First-principles data

[r²SCAN+rVV10 with HSE06 band edges] rhombohedral Sr2NBr (10-14) on top of orthorhombic Sb2Se3 (101): valence band offset Ev(Sr2NBr) − Ev(Sb2Se3) = -1.07 eV, conduction band offset Ec(Sr2NBr) − Ec(Sb2Se3) = 0.47 eV
[r²SCAN+rVV10 with HSE06 band edges] tetragonal HfO2 (100) on top of cubic BP (110): valence band offset Ev(HfO2) − Ev(BP) = -2.58 eV, conduction band offset Ec(HfO2) − Ec(BP) = 1.77 eV
[r²SCAN+rVV10] WB (110)/W (110) interface: separation work = 4.80 J m⁻², effective work of adhesion min(W_sep, 2γ_metal) = 4.80 J m⁻², equilibrium wetting angle θeq = 77 deg, interfacial spacing d = 1.76 angstrom
[r2SCAN] PdPb2 on β-Ga2O3 (100): interfacial energy γ = 1.00 J m⁻²